Computed values

| Crystal | Space group | Theory | Remark | Result |
|---|---|---|---|---|
| Sc2GaAlO6 | R3 | SevenNet-0 (machine-learned potential) | - | lowest ω_opt(Γ) (< 0 if imaginary) 187.1 cm-1 |
| Sr2ZrTiO6 | #38 | MACE-MPA-0 (machine-learned potential) | without LO-TO splitting | highest Γ-point phonon frequency 769 cm-1 |